| compound | space group | case | expt. | method | remark | result |
|---|---|---|---|---|---|---|
| BAl3P2As2 | P3m1 | - | - | r2SCAN | - | unit cell dimension a 3.777 angstrom; c-axis lattice parameter 12.60 angstrom |
| NbMoC2 | No. 164 | neutral niobium antisite on the molybdenum site, 36 atoms per supercell, pure elements as reference | - | PBEsol | - | energy of formation -0.48 eV |
| PtTe | No. 166 | - | - | LDA | - | DOS near E_F (about ±0.4 eV) 0.468 states/eV per atom |
| Ti2CN(11-20) surface | No. 166 | 6.0 Å thick film | - | r2SCAN+D3(BJ)-ATM | - | vacuum work function 3.60 eV |
| CoNi4Al5(110) surface | No. 83 | 13.7 Å thick film | - | PBE | - | average nearest-neighbor distance ⟨d_NN⟩ 2.455 angstrom; vertical distance between the film's topmost and bottommost nuclei 12.64 angstrom; closest atom–atom distance 2.380 angstrom |
| L21 Co2FeSi | - | gallium-for-silicon substitution, 1 out of 8 | - | PBE | - | total spin moment m_s of the cell 43.67 Bohr magnetons; largest local spin magnetic moment μ_spin 2.807 Bohr magnetons |
| WMoS4 | No. 8 | isolated sheet, layer count 1 | - | PBE+D3(BJ) | - | E_vac − E_VBM 5.77 eV |
| beta-SbO2 | C2/c | (001) surface, 6.5 Å film | - | revPBE | - | vacuum work function 4.61 eV |
| half-Heusler YPdSb | F-43m | neutral Sb vacancy, 24-atom cell, from the pure elements | - | PBE | - | energy of formation 3.80 eV |
| eta-MgZn2 | P63/mmc | In substituting for Mg, 1 in 12 | - | PBE | - | DOS near E_F (about ±0.4 eV) 0.252 states/eV per atom |
| monoclinic ZrO2 | - | - | formation enthalpy -258.2 kcal/mol (baddeleyite) | r2SCAN | doubtful: it includes the strain energy of another functional's geometry | E_f -3.80 eV atom⁻¹ |
| MoW2O9 | P-3m1 | - | - | PBEsol | doubtful: the gap is so narrow that the bands may be inverted | harmonic mean of the directional hole effective masses 1.694 m₀ |